Simulation summary

## Tl2U3MoO12 (space group C2/m)
r²SCAN+U results
formation energy from the elements: -2.59 eV/atom